Simulation summary

r²SCAN run on Al2Au2AgY (No. 164) finished: width of the hyperbolic region = 0.00 eV, average interband ε₂ between 800 and 2500 nm = 33
r²SCAN run on CuPt4Mg5 (No. 123) finished: width of the hyperbolic region = 0.00 eV, average interband ε₂ between 800 and 2500 nm = 32
r²SCAN run on Zn5RhLa6 (No. 71) finished: width of the hyperbolic region = 0.00 eV, average interband ε₂ between 800 and 2500 nm = 39
r²SCAN run on CuMgLa (No. 51) finished: width of the hyperbolic region = 0.00 eV, average interband ε₂ between 800 and 2500 nm = 43
r²SCAN run on PdRh2Si2 (No. 127) finished: width of the hyperbolic region = 0.00 eV, average interband ε₂ between 800 and 2500 nm = 31
r²SCAN run on Zn4Cu4La3 (No. 71) finished: width of the hyperbolic region = 0.00 eV, average interband ε₂ between 800 and 2500 nm = 53
r2SCAN+rVV10 run on SiTeSe (No. 12) finished: width of the hyperbolic region = 1.97 eV, average interband ε₂ between 800 and 2500 nm = 1.5
r²SCAN run on In4AgCu (No. 140) finished: width of the hyperbolic region = 0.00 eV, average interband ε₂ between 800 and 2500 nm = 56
r²SCAN run on Rh5Ru4V4 (No. 87) finished: width of the hyperbolic region = 0.00 eV, average interband ε₂ between 800 and 2500 nm = 83
r²SCAN run on Ba3Ag4Sn2 (C2/m) finished: width of the hyperbolic region = 0.35 eV, average interband ε₂ between 800 and 2500 nm = 28
r²SCAN run on CuCaBN (No. 129) finished: width of the hyperbolic region = 0.31 eV, average interband ε₂ between 800 and 2500 nm = 17
r²SCAN run on Sn6Au2Pd (No. 12) finished: width of the hyperbolic region = 0.00 eV, average interband ε₂ between 800 and 2500 nm = 51